Compound & Space group & Case & Theory & Perpendicular strain ε$_⊥$ along the (0001) normal [%] \\
\hline
AlGa$_2$InO$_6$ & R3 & under biaxial strain of -1.2% in the (0001) plane & GGA-PBEsol & 0.938 \\
AsBaCo$_2$O$_8$P & R3 & under biaxial strain of -3% in the (0001) plane & GGA-PBE & 4.031 \\
AlAsCa$_2$Cd$_2$ & P$\bar{6}$ & under biaxial strain of +0.5% in the (0001) plane & GGA-PBEsol & -0.489 \\
MoSSe$_3$W & P3m1 & under biaxial strain of -1.5% in the (0001) plane & PBE+D3(BJ) & 0.581 \\
alpha-Si3N4 & P31c & -1% biaxial strain in the (0001) plane & GGA-PBEsol & 0.610 \\
Al$_3$AsGa$_3$P$_5$ & P3m1 & under biaxial strain of +0.5% in the (0001) plane & GGA-PBEsol & -0.219 \\
Sb$_2$Se$_2$Te & R3m & under biaxial strain of +3% in the (0001) plane & PBE+D3(BJ) & -3.269 \\
Ge$_7$Sn & P3m1 & under biaxial strain of -3% in the (0001) plane & GGA-PBE & 1.366 \\
WTaSe3Te & P3m1 & +2.4% biaxial strain in the (0001) plane & rev-vdW-DF2 & -1.092 \\
HfMo$_3$N$_6$Ti$_2$ & P3m1 & under biaxial strain of +0.8% in the (0001) plane & r²SCAN & -0.490 \\
C$_2$NbSc & R$\bar{3}$m & under biaxial strain of +1% in the (0001) plane & GGA-PBE & -0.580 \\
Ru$_3$SiSnY & P$\bar{6}$m2 & under biaxial strain of +2.4% in the (0001) plane & GGA-PBE & -1.918 \\